First-principles data

We ran hybrid DFT (HSE06) on LiIrS2 [R-3m, No. 166] and found that its volume is 16.0 Å3/atom.

When Zr5Zn [P4/mmm] is calculated with DFT (r2SCAN) (remark: without LO-TO splitting), the maximum zone-center phonon frequency (no LO-TO splitting) is 188 cm⁻¹.

We ran hybrid DFT (HSE06) on PdRuF6 [R-3] and found that its maximum site-projected spin moment is 1.720 μB.

When Ba2CaWO6 [I4/m, No. 87] is calculated with DFT (r2SCAN), the formation enthalpy is -3.10 eV atom⁻¹.